Calculations on Ag2Ca6Mg [Immm] with r2SCAN yield a mass density of 2.69 g cm⁻³, an energy above the lowest-energy combination of other phases of 10 meV atom⁻¹, a cohesive energy of 2.39 eV atom⁻¹ and an electronic density of states at the Fermi level N(E_F) of 0.89 per eV per atom.